We ran PBEsol ΔSCF on r2SCAN+rVV10 geometries on a surface Zr atom (bonded to 6 O, and to O of the adsorbate; 1.3 Å below the adsorbate-free surface's top heavy atom) beside intact adsorbed SiMe3(OEt) on hydroxylated monoclinic ZrO2(-111), with 4.5 bridging OH per nm² (coverage 0.75 per nm²) (remark: its lab check passed, but had no case like this; its calibration, in a metal, may not carry over; a bond of the surface opens; less sure for a transition metal in a compound) and found that its core-level Zr 3d5/2 binding energy (from the vacuum level of the adsorbate-free surface, calibrated to one measured line) is 186.17 eV.